Formula  Space group  expt.  Theory  Result
rubidium dysprosium magnesium selenide (RbDyMgSe3)  Cmcm  -  r2SCAN meta-GGA  crystal density 4.68 g/cm3; energy relative to competing phases 28 meV atom⁻¹
Fe-Al compound FeAl4  Im-3m  -  r2SCAN meta-GGA  crystal density 3.13 g/cm3; energy relative to competing phases 180 meV atom⁻¹; cohesive energy Ec 3.81 eV per atom; total DOS at the Fermi energy 0.27 per eV per atom
AgCrZrS4  Imma  -  r2SCAN meta-GGA  crystal density 4.38 g/cm3; energy relative to competing phases 6 meV atom⁻¹; cohesive energy Ec 4.60 eV per atom
sodium copper sulfide (NaCuS2)  Pnnm  -  r2SCAN+rVV10  crystal density 3.25 g/cm3; energy relative to competing phases 37 meV atom⁻¹; cohesive energy Ec 3.49 eV per atom
gallium hafnium nitride (GaHf3N2)  P63/mmc  -  r2SCANh  crystal density 12.48 g/cm3; energy relative to competing phases 59 meV atom⁻¹
PtO2  Pa-3  PtO2 (phase not stated): density = 10200 kg/m³ (298 K)  r2SCAN meta-GGA  crystal density 12.67 g/cm3; energy relative to competing phases 54 meV atom⁻¹; cohesive energy Ec 4.36 eV per atom
V16MnNi4Cu3O48  C2  -  HSE06 hybrid DFT  crystal density 3.58 g/cm3; energy relative to competing phases 6 meV atom⁻¹
GdAgSe2  R-3m  GdAgSe2 (tetragonal, AgYbS2 type, I41md): density = 7.03 g/cm³ (X-ray)  r2SCAN meta-GGA  crystal density 7.17 g/cm3; energy relative to competing phases 42 meV atom⁻¹; cohesive energy Ec 4.35 eV per atom